With GGA-PBEsol, we obtain for nickel on the ruthenium site in TaRuCo₂ (space group P4/mmm) (1 in 8) a lattice constant a of 3.689 Å, a lattice constant c of 3.651 Å, a mean distance from the doped site to its 12 nearest neighbours of 2.578 Å and a change in volume per atom of -0.796 %.
With GGA-PBEsol, we obtain for Sn₃SiO₈ (space group Cmmm) a lattice constant a of 6.533 Å, a lattice constant b of 6.546 Å and a lattice constant c of 6.184 Å.
Calculations on gallium on the tin site in SnSiGe₂ (space group P4̄m2) (25% Ga) with r2SCAN meta-GGA yield a lattice constant a of 4.056 Å, a lattice constant c of 5.851 Å, a mean distance from the doped site to its 4 nearest neighbours of 2.465 Å and a change in volume per atom of -2.758 %.
With r2SCAN meta-GGA, we obtain for bismuth on the tantalum site in TaWCN (space group Pmm2) (25% Bi) a lattice constant a of 2.902 Å, a lattice constant b of 2.988 Å, a lattice constant c of 5.166 Å, a mean distance from the doped site to its 6 nearest neighbours of 2.409 Å and a change in volume per atom of 5.020 %.
With GGA-PBE, we obtain for cobalt on the platinum site in TiPtSi (space group F4̄3m) (1 in 8) a lattice constant a of 5.857 Å, a mean distance from the doped site to its 8 nearest neighbours of 2.431 Å and a change in volume per atom of -1.909 %.
With r2SCAN meta-GGA, we obtain for N substituting for C (site 3 of 5) in TaSi4C5 (space group P3m1) (1 in 20) a lattice constant a of 3.122 Å, a lattice constant c of 13.12 Å, a mean distance from the doped site to its 4 nearest neighbours of 1.975 Å and a change in volume per atom of -0.582 %.
Calculations on TiSi3O8 (space group C2/m) with GGA-PBE yield a lattice constant a of 8.640 Å, a lattice constant b of 5.555 Å and a lattice constant c of 4.343 Å.
Calculations on fluorine on the oxygen site (site 2 of 2) in strontium zirconium trioxide (space group Pnma) (4.17% F) with GGA-PBE yield a lattice constant a of 5.881 Å, a lattice constant b of 8.301 Å, a lattice constant c of 5.828 Å, a mean distance from the doped site to its 2 nearest neighbours of 2.278 Å and a change in volume per atom of 0.698 %.